Computed values

1. bare C54-TiSi$_{2}$(001) surface relative to amorphous HfO$_{2}$ (OH density 6.7 nm⁻²), initial uptake of MoO2Cl2 after the inhibitor acetylacetone (enol) (100 Pa; a full layer wherever it stays), 10 Pa precursor partial pressure: transition-state theory on rev-vdW-DF2//r²SCAN+rVV10 (no better than guessing on published processes) (remark: this method missed its lab check on sticking probabilities; first steps on ideal surfaces, not a film's selectivity; one patch of a glass that a learned potential made; the limits are for a further step that takes 1 s or no time; the slab has a lower form; this approach missed its lab check on selectivity; uptake on HfO2 is rough; uptake on TiSi2(001) is rough) lower bound on log10 of the TiSi$_{2}$(001):HfO$_{2}$ uptake-rate ratio at 250 °C 6.0, upper limit of the base-10 logarithm of the uptake rate on TiSi$_{2}$(001) relative to HfO$_{2}$ at 250 °C 9.7